First-principles data

[r²SCAN] aluminum nitride in P63mc, hexagonal, ordered alloy with Mg on 1 of 8 Al sites, WZ structure, P3m1 Al7MgN8 cell, charge state q = 0, (10-10)[-12-10] shear loading, other σij = 0: strain along the plane normal under 21% shear = 2.6 %, strain along the plane normal under 22.8% shear = 2.9 %, strain along the plane normal under 24.5% shear = 3.2 %
[r²SCAN] lithium niobate in R3c, rhombohedral, structure type LiNbO3, shear plane (0001), shear direction [2-1-10], other σij = 0: strain along the plane normal under 14.8% shear = 1.9 %, strain along the plane normal under 15.8% shear = 2.2 %, strain along the plane normal under 17.5% shear = 2.7 %
[r²SCAN] tungsten disilicide in I4/mmm, tetragonal, C11b, [100](011) shear, all other σij = 0 (remark: past the first instability in r2SCAN): strain along the plane normal under 17.5% shear = 3.2 %, strain along the plane normal under 19.2% shear = 3.9 %, strain along the plane normal under 21% shear = 4.6 %
[r²SCAN] aluminum in Fm-3m, cubic, (111)[11-2] shear superimposed on a constant hydrostatic tensile stress of 2 GPa, other stress components relaxed, stress and strain relative to the hydrostatic state (remark: past the first instability in r2SCAN): strain along the plane normal under 17.5% shear = 2.6 %, strain along the plane normal under 19.2% shear = 3.0 %, strain along the plane normal under 21% shear = 3.5 %, strain along the plane normal under 24.5% shear = 4.2 %